## single Ir adatom on free-standing pristine monolayer h-BN under 2% biaxial tensile strain
rev-vdW-DF2 on r2SCAN+rVV10 geometries results
remark: the same calculation in r2SCAN+rVV10 missed its lab check
binding energy at the most stable site, relative to the free atom (positive = bound): 1.11 eV
energy at the penetration transition state, referenced to the free atom: 2.86 eV

## single Pt atom on free-standing pristine h-BN monolayer
r2SCAN+rVV10 results
remark: this method missed its lab check
binding energy at the most stable site, relative to the free atom (positive = bound): 1.71 eV
energy at the penetration transition state, referenced to the free atom: 4.08 eV
formation energy at the most stable site, referenced to bulk Pt: 4.40 eV
energy of the penetration transition state referenced to bulk Pt: 10.19 eV

## single Ta atom on unsupported 1H-phase MoTe2 monolayer with one Mo atom removed
rev-vdW-DF2 on r2SCAN+rVV10 geometries results
remark: the same calculation in r2SCAN+rVV10 missed its lab check
binding energy at the most stable site, relative to the free atom (positive = bound): 12.10 eV
energy at the penetration transition state, referenced to the free atom: -4.77 eV
energy at the global minimum site vs. adatom on the pristine sheet: -9.87 eV
energy of the penetration transition state referenced to the adatom on the pristine sheet: -2.54 eV

## single Rh atom on unsupported 1H-phase MoTe2 monolayer with one Mo atom removed
r2SCAN+rVV10 results
remark: this method missed its lab check
binding energy at the most stable site, relative to the free atom (positive = bound): 8.44 eV
energy at the penetration transition state, referenced to the free atom: -4.13 eV
formation energy at the most stable site, referenced to bulk Rh: -2.65 eV
energy of the penetration transition state referenced to bulk Rh: 1.65 eV
energy at the global minimum site vs. adatom on the pristine sheet: -5.37 eV
energy of the penetration transition state referenced to the adatom on the pristine sheet: -1.06 eV

## one Na atom on free-standing pristine hexagonal bilayer SiO2
HSE06+rVV10 on r2SCAN+rVV10 geometries results
remark: the same calculation in r2SCAN+rVV10 missed its lab check
binding energy at the most stable site, relative to the free atom (positive = bound): 0.08 eV
energy at the penetration transition state, referenced to the free atom: 0.57 eV

## one Cr atom on substrate-free monolayer 1H-WS2 with a W-centred vacancy complex that includes all six S neighbours, three from each face
RPBE on r2SCAN+rVV10 geometries results
remark: the same calculation in r2SCAN+rVV10 missed its lab check; the empty opening is metastable
binding energy at the most stable site, relative to the free atom (positive = bound): 5.15 eV
energy at the global minimum site vs. adatom on the pristine sheet: -4.61 eV

## single Sn atom on free-standing graphene with an N-doped divacancy (4 rim C atoms replaced by N)
rev-vdW-DF2 on r2SCAN+rVV10 geometries results
remark: the same calculation in r2SCAN+rVV10 missed its lab check
binding energy at the most stable site, relative to the free atom (positive = bound): 5.22 eV
energy at the penetration transition state, referenced to the free atom: -1.82 eV
energy at the global minimum site vs. adatom on the pristine sheet: -4.75 eV
energy of the penetration transition state referenced to the adatom on the pristine sheet: -1.35 eV

## lone Ta atom on a substrate-free h-BN monolayer having a divacancy
HSE06+rVV10 on r2SCAN+rVV10 geometries results
remark: the same calculation in r2SCAN+rVV10 missed its lab check
binding energy at the most stable site, relative to the free atom (positive = bound): 10.51 eV
energy at the penetration transition state, referenced to the free atom: -9.53 eV
energy at the global minimum site vs. adatom on the pristine sheet: -9.83 eV
energy of the penetration transition state referenced to the adatom on the pristine sheet: -8.85 eV